Calculated properties

TaMoS4 (P-6m2), neutral S vacancy (next to 3 Ta), 24-atom cell, from the pure elements | PBE+D3(BJ) | formation energy 3.15 eV
chalcopyrite silver gallium selenide, (1 1 0) slab, film thickness 6.3 Å | HSE06@PBE | ionization energy 6.39 eV